{"formula": "Nb2BGe", "sg": "P63/mmc", "case": "zinc on the germanium site, substitution level 1/8", "xc": "optPBE-vdW", "remark": "doubtful", "substitution energy [eV]": 0.84}
{"formula": "PdSe", "sg": "P42/m", "case": "beryllium on the palladium site (site 1 of 3), substitution level 1/16", "xc": "GAM", "substitution energy [eV]": 0.96}
{"formula": "Zr2TiNi4Sb4", "sg": "I-42m", "case": "P substituting for Sb (site 1 of 2), 1 in 12", "xc": "PET-OMat-S (machine-learned potential)", "substitution energy [eV]": 0.01}
{"formula": "Ba2CdPoO6", "sg": "Fm-3m", "case": "As substituting for Po, 1 in 4", "xc": "r2SCAN+rVV10", "substitution energy [eV]": -0.59}
{"formula": "rock-salt AlN", "case": "molybdenum on the aluminum site, substitution level 1/27", "xc": "DFT-HSE06", "substitution energy [eV]": 4.01}
{"formula": "Ti5Si", "sg": "Cmmm", "case": "manganese on the titanium site (site 1 of 3), substitution level 1/30", "xc": "DFT-HSE06", "substitution energy [eV]": 2.31}
{"formula": "A15 Nb3Ge", "case": "sodium on the germanium site, substitution level 1/8", "xc": "DFT-HSE06", "substitution energy [eV]": 4.89}
{"formula": "AlZr3C2 MAX phase", "case": "boron on the carbon site, substitution level 1/16", "xc": "DFT-r2SCAN", "substitution energy [eV]": 1.36}